When a surface Ir atom (bonded to 9 Ir, and to W of the adsorbate; 0.3 Å above the adsorbate-free surface's top heavy atom) beside the adsorbed product of the step WF6 → WF5* + F* on uncovered (111) face of iridium (adsorbed at a surface density of 0.98 × 10¹⁴ per cm²) is calculated with RPBE ΔSCF on r²SCAN+rVV10 geometries (remark: its lab check passed, but had no case like this; the product may have lower forms), the core-level Ir 4f7/2 binding energy (from the Fermi level, calibrated to one measured line) is 60.63 eV and the core-level Ir 4f7/2 binding-energy shift (relative to the substrate's own line) is -0.17 eV.
When an Ir atom (in C10H14IrO4; bonded to 4 O, and to 2 O of the surface) of the adsorbed product of the step O-H* + Ir(acac)3 → O-Ir(acac)2* + Hacac on hydroxylated (-111) face of monoclinic-phase HfO2 bearing 2.3 terminal and 2.3 bridging OH groups per square nanometer (adsorbed at a surface density of 0.76 × 10¹⁴ per cm²) is calculated with HSE06 ΔSCF on r²SCAN+rVV10 geometries (remark: its lab check passed, but had no case like this; its calibration, in a metal, may not carry over; the product may have lower forms; less sure for a transition metal in a compound), the core-level Ir 4f7/2 binding energy (from the vacuum level of the adsorbate-free surface, calibrated to one measured line) is 67.48 eV.